Compound, Symmetry, Case, Theory, Remark, Result
Al, Fm-3m, under biaxial strain of +2% in the (001) plane, PBEsol+D3(BJ), doubtful, energy relative to the unstrained cell 7.984 meV/atom
CrHf2N3, I4/mmm, -, PET-OMat-S (machine-learned potential), -, lowest optical phonon at the zone centre (negative if imaginary) 107.1 cm⁻¹
ordered WGe0.6Si1.4, Fmm2, -, PET-MAD-S 1.6 (machine-learned potential), -, formation energy -0.2 eV/atom
delafossite AgInO2, R-3m, "+1% biaxial strain in the (0001) plane, other dimensions held", DFT (PBEsol), -, "energy relative to the unstrained cell 2.009 meV/atom; mean in-plane stress, positive in tension 2.361 GPa"